Crystal  Space group  Functional  Result
SrAlB3O7  Cmme  DFT (r2SCAN)  one-dimensional r.m.s. amplitude of vibration of strontium atoms at 298 K 0.070 Å; one-dimensional r.m.s. amplitude of vibration of aluminum atoms at 298 K 0.057 Å; one-dimensional r.m.s. amplitude of vibration of boron atoms at 298 K 0.058 Å; one-dimensional r.m.s. amplitude of vibration of oxygen atoms at 298 K 0.060 Å
Sr2ZnAs2  Ibam  r2SCAN+rVV10  one-dimensional r.m.s. amplitude of vibration of strontium atoms at 298 K 0.105 Å; one-dimensional r.m.s. amplitude of vibration of zinc atoms at 298 K 0.103 Å; one-dimensional r.m.s. amplitude of vibration of arsenic atoms at 298 K 0.097 Å
calcium triphosphide  P-1  DFT (r2SCAN)  one-dimensional r.m.s. amplitude of vibration of calcium atoms at 298 K 0.105 Å; one-dimensional r.m.s. amplitude of vibration of phosphorus atoms at 298 K 0.091 Å
barium oxide  P63/mmc  r2SCAN+rVV10  one-dimensional r.m.s. amplitude of vibration of barium atoms at 298 K 0.111 Å; one-dimensional r.m.s. amplitude of vibration of oxygen atoms at 298 K 0.131 Å
RbAuBr2Cl2  C2/c  r2SCAN+rVV10  one-dimensional r.m.s. amplitude of vibration of rubidium atoms at 298 K 0.189 Å; one-dimensional r.m.s. amplitude of vibration of gold atoms at 298 K 0.147 Å; one-dimensional r.m.s. amplitude of vibration of bromine atoms at 298 K 0.179 Å; one-dimensional r.m.s. amplitude of vibration of chlorine atoms at 298 K 0.181 Å
CoSbS3  Pnma  DFT (r2SCAN)  one-dimensional r.m.s. amplitude of vibration of cobalt atoms at 298 K 0.075 Å; one-dimensional r.m.s. amplitude of vibration of antimony atoms at 298 K 0.120 Å; one-dimensional r.m.s. amplitude of vibration of sulfur atoms at 298 K 0.090 Å
HfGa2  I41/amd  DFT (r2SCAN)  one-dimensional r.m.s. amplitude of vibration of hafnium atoms at 298 K 0.066 Å; one-dimensional r.m.s. amplitude of vibration of gallium atoms at 298 K 0.083 Å
thorium diselenide  Pnma  r2SCAN+rVV10  one-dimensional r.m.s. amplitude of vibration of thorium atoms at 298 K 0.088 Å; one-dimensional r.m.s. amplitude of vibration of selenium atoms at 298 K 0.091 Å
BaSr5O6  C2/m  DFT (r2SCAN)  one-dimensional r.m.s. amplitude of vibration of barium atoms at 298 K 0.083 Å; one-dimensional r.m.s. amplitude of vibration of strontium atoms at 298 K 0.081 Å; one-dimensional r.m.s. amplitude of vibration of oxygen atoms at 298 K 0.093 Å
manganese selenate  Pnma  r2SCAN+U  one-dimensional r.m.s. amplitude of vibration of manganese atoms at 298 K 0.107 Å; one-dimensional r.m.s. amplitude of vibration of selenium atoms at 298 K 0.083 Å; one-dimensional r.m.s. amplitude of vibration of oxygen atoms at 298 K 0.112 Å
TiNiSi-type MnCoGe  -  DFT (r2SCAN)  one-dimensional r.m.s. amplitude of vibration of manganese atoms at 298 K 0.084 Å; one-dimensional r.m.s. amplitude of vibration of cobalt atoms at 298 K 0.072 Å; one-dimensional r.m.s. amplitude of vibration of germanium atoms at 298 K 0.074 Å
BiSc2RuO8  Cmmm  DFT (r2SCAN)  one-dimensional r.m.s. amplitude of vibration of bismuth atoms at 298 K 0.062 Å; one-dimensional r.m.s. amplitude of vibration of scandium atoms at 298 K 0.069 Å; one-dimensional r.m.s. amplitude of vibration of ruthenium atoms at 298 K 0.053 Å; one-dimensional r.m.s. amplitude of vibration of oxygen atoms at 298 K 0.081 Å